compound	space group	system	functional	result
orthorhombic Na<sub>3</sub>AsS<sub>4</sub>	Pmn2<sub>1</sub>	-	r²SCANh	onset of the high-absorption region (α ≥ 10/μm) 3.988 eV; 589 nm reflectivity 10.55 %; n(589 nm) 1.962; extinction coefficient at 589 nm 0.000; n(193 nm) 2.184; extinction coefficient at 193 nm 0.844
trigonal Sc<sub>3</sub>HfC<sub>2</sub>S<sub>2</sub>	P3m1	P atom occupying a S lattice site (P<sub>S</sub>) (next to 3 Hf and 3 Sc), 1 out of 8	DFT (PBEsol)	near-Fermi-level density of states (DOS, window half-width ≈ 0.4 eV) 0.227 states/eV per atom
LaCu3P2	C2/m	(100) surface, 13.2 Å film	DFT (PBEsol)	near-Fermi-level density of states (DOS, window half-width ≈ 0.2 eV) 0.407 states/eV per atom
orthorhombic intermetallic VAu<sub>6</sub>Cu	Pmmm	-	DFT (PBEsol)	near-Fermi-level density of states (DOS, window half-width ≈ 0.4 eV) 0.718 states/eV per atom; maximum spin magnetic moment on a single atom 2.492 Bohr magnetons